According to r2SCAN, an In atom (with a share of the trapped electrons; neighbours O at 2.05, 2.18, 2.19, 2.24 and 2.26 Å; nearest metal Ga at 2.80 Å; 2.08 Å from the defect) at an O vacancy (charge 0; the missing O was bonded to 3 In and 1 Ga; nearest metals Ga at 1.6 Å, In at 2.1 Å, In at 2.6 Å, In at 2.6 Å and Ga at 3.6 Å) in amorphous ternary oxide containing indium and gallium in a mole ratio of 1 to 1 (remark: a learned potential made the glass) has a n_s(defect) − n_s(no defect) within the same atom's sphere of 0.05.
According to r2SCAN, an In atom (with a share of the trapped electrons; neighbours O at 2.21, 2.23, 2.27 and 2.42 Å; nearest metal Zn at 2.75 Å; 1.99 Å from the defect) at an O vacancy holding one H (charge -1; as H on metal; the missing O was bonded to 1 In and 3 Zn; nearest metals Zn at 1.3 Å, In at 2.0 Å, Zn at 2.1 Å, Zn at 2.3 Å and Zn at 3.1 Å) in amorphous ternary oxide containing indium and zinc in a mole ratio of 1 to 3 (remark: a learned potential made the glass; it may ionize in a larger cell; metals trap two of the electrons, and in HSE06 such forms are almost never as stable as charge +1) has a n_s(defect) − n_s(no defect) within the same atom's sphere of 0.18.
According to r2SCAN, an In atom (with a share of the trapped electrons; neighbours O at 2.11, 2.13 and 2.25 Å; nearest metal In at 2.80 Å; 1.73 Å from the defect) at an O vacancy (charge 0; the missing O was bonded to 3 In; nearest metals In at 1.7 Å, In at 2.3 Å, In at 2.5 Å, In at 3.0 Å and In at 3.2 Å) in amorphous ternary oxide containing indium and zinc in a mole ratio of 2 to 1 (remark: a learned potential made the glass; the structure isn't a minimum in HSE06) has a n_s(defect) − n_s(no defect) within the same atom's sphere of 0.17.
According to r2SCAN, an In atom (with a share of the trapped electrons; neighbours O at 2.17, 2.18, 2.23 and 2.28 Å; nearest metal In at 2.90 Å; 1.86 Å from the defect) at an O vacancy holding one H (charge -1; as H on metal; the missing O was bonded to 2 In and 1 Zn; nearest metals In at 1.8 Å, In at 1.9 Å, Zn at 2.2 Å, Ga at 2.8 Å and Ga at 3.0 Å) in InGaZnO₄ in the amorphous phase (remark: a learned potential made the glass; the structure isn't a minimum in HSE06; it may ionize in a larger cell; metals trap two of the electrons, and in HSE06 such forms are almost never as stable as charge +1) has a n_s(defect) − n_s(no defect) within the same atom's sphere of 0.09.
At the r2SCAN level, an In atom (with a share of the trapped electrons; neighbours O at 2.12, 2.15 and 2.20 Å; nearest metal Zn at 2.60 Å; 1.27 Å from the defect) at an O vacancy (charge 0; the missing O was bonded to 1 In and 2 Zn; nearest metals In at 1.3 Å, Zn at 1.7 Å, Zn at 2.7 Å, Zn at 2.8 Å and Zn at 3.2 Å) in amorphous multicomponent oxide with In, Ga and Zn cations in a mole ratio of 5:1:6 (remark: a learned potential made the glass; includes a lasting rearrangement of the glass) shows a n_s(defect) − n_s(no defect) within the same atom's sphere of 0.19.